Within PBEsol, a neutral H interstitial in tetragonal zinc orthosilicate (I-42d) (28-site supercell, all Δμ = 0 relative to the elemental phases) is found to have a formation energy of 1.71 eV.
Within PBEsol, a (11-20)-oriented hexagonal RuIr surface (P-6m2) (8.2 Å slab) (remark: doubtful: it includes the strain energy of another functional's geometry) is found to have a surface energy σ of 3.79 J/m^2.
Within PBE+D3(BJ), a sheet of monoclinic W2Se3S (Cm) (N = 2 layers) (remark: doubtful) is found to have an ionisation energy of 5.26 eV.
rhombohedral CuAg3O2 (R-3m) was studied in PBE, where its formation energy equals -0.19 eV per atom.
monoclinic InGa3PBiSb2 (Cm) was studied in PBE, where its formation energy equals -0.10 eV per atom.
Within SevenNet-l3i5 (machine-learned potential), a neutral C vacancy (site 2 of 4) in TaSi3C4 (P3m1) (32-atom cell, from the pure elements) is found to have a formation energy of 2.00 eV.
orthorhombic Ba2SrHfTi2O9 (Cmmm) was studied in MACE-MPA-0 (machine-learned potential) (remark: doubtful: the cell and its end members may not have kept one structure), where its enthalpy of mixing ΔH_mix from the Cmmm end members Ba2SrTi3O9 and Ba2SrHf3O9 equals 9.200 meV per atom.
Within PBE+D3, triclinic AlGa2PAs2 (P1) (remark: doubtful: it includes the strain energy of another functional's geometry) is found to have a formation energy of -0.43 eV per atom.
tetragonal Ni6GaSi (P4/mmm) was studied in PBEsol (remark: doubtful), where its electronic DOS in a window of about ±0.4 eV centered on the Fermi energy equals 0.727 states/eV per atom and its spin polarization ratio near the Fermi energy equals -18.11 %.
The (001) surface of FeSi-type OsSi (P213) (4.8 Å film) was studied in PET-MAD-S 1.6 (machine-learned potential), where its surface energy σ equals 2.83 J/m^2.
a (11-20)-oriented hexagonal ZrSiC2 surface (P6_3mc) (8.3 Å slab) was studied in optB88-vdW, where its electron affinity χ equals 2.67 eV.
a (100)-oriented orthorhombic NiPtGeSi surface (Pmn2_1) (5.3 Å slab) was studied in r²SCAN, where its electronic DOS in a window of about ±0.2 eV centered on the Fermi energy equals 0.476 states/eV per atom.
Within PBE, a (10-10) film of cadmium(II) selenide (t ≈ 11 Å, outermost Se atoms replaced with Te) is found to have an electron affinity χ of 4.19 eV.
Within PBE, a neutral native Zr interstitial in hexagonal ZrWN2 (P-6m2) (32-site supercell, all Δμ = 0 relative to the elemental phases) (remark: doubtful: it includes the strain energy of another functional's geometry) is found to have a formation energy of 5.46 eV.
Within HSE06, monoclinic Pb5SeTe4 (C2/m) is found to have a computed E_gap of 1.19 eV.
orthorhombic Zn6Te2S3Se (Pmm2) was studied in PBEsol, where its me* equals 0.12 m₀.
a (0001)-oriented alpha-quartz beryllium difluoride surface (10.4 Å slab) was studied in r²SCAN, where its electron affinity χ equals 2.19 eV.
monoclinic barium selenite (P2_1/m) was studied in r²SCAN (remark: doubtful: it includes the strain energy of another functional's geometry), where its formation energy equals -2.10 eV per atom. As measured, it has a formation enthalpy of -1040.6 kJ/mol, or -2.157 eV/atom (single crystal, 298 K).
hexagonal LaY (P-6m2) was studied in SevenNet-0 (machine-learned potential), where its bulk modulus K equals 31 GPa.
Within HSE06@PBE, tetragonal Sr2HfPbO6 (P4/mmm) is found to have a computed E_gap of 3.56 eV.
Within PBEsol, a neutral Li interstitial in Ba3AlNbO7 (I4mm) (24-atom cell, from the pure elements) is found to have a formation energy of 0.58 eV.
Within PBEsol, In substituting for Ge in LaAl2Ge2 (P-3m1) (1 in 12) (remark: doubtful: it includes the strain energy of another functional's geometry) is found to have a substitution energy E_sub of 1.05 eV.
The (001) surface of Ta2Nb2Mo2C3 (C2/m) (7.0 Å film) was studied in PET-MAD-S 1.6 (machine-learned potential), where its surface energy σ equals 2.44 J/m^2.
A sheet of ZnAlGaP2I2 was studied in PBE (remark: doubtful), where its ionisation energy equals 5.38 eV.
Within PBE+D3(BJ), a sheet of monoclinic HfTaSSe3 (Cm) (thickness 1 layer) is found to have a computed E_gap of 0.00 eV.
Within PBE, a (100)-oriented anatase hafnium(IV) oxide surface (4.0 Å slab) is found to have a surface energy σ of 0.88 J/m^2.
Within PBE, a (001) film of W2MoSi6 (approximately 10 Å in thickness, {100}-oriented in the parent tetragonal frame, hafnium in place of the outermost tungsten) is found to have an electronic DOS in a window of about ±0.2 eV centered on the Fermi energy of 0.448 states/eV per atom, a spin polarization ratio near the Fermi energy of 19.43 % and a largest local spin magnetic moment μ_spin of 0.157 μ_B.
Within vdW-DF2, triclinic W2HfMoSe8 (P1) is found to have a volume of 24.2 A^3/atom.
a (11-20)-oriented rhombohedral CoNiSi4 surface (R-3m) (7.6 Å slab) was studied in LDA, where its electronic DOS in a window of about ±0.2 eV centered on the Fermi energy equals 0.454 states/eV per atom.
Within PBE, the (110) surface plane of galena (lead monosulfide) (Fm-3m) (10.4 Å slab) (remark: doubtful: it includes the strain energy of another functional's geometry) is found to have a surface energy σ of 0.52 J/m^2.
A neutral Pt vacancy in vacancy-ordered double perovskite cesium hexachloroplatinate(IV) (Fm-3m) (supercell of 36 atoms) was studied in PBEsol, where its total spin magnetic moment of the cell equals 4 μ_B.
Within HSE06, GeBi2Sb2S7 (P3m1) is found to have a computed largest gap near EF of 0.998 eV and a computed ε(lowest unoccupied) − ε(highest occupied) of 0.998 eV.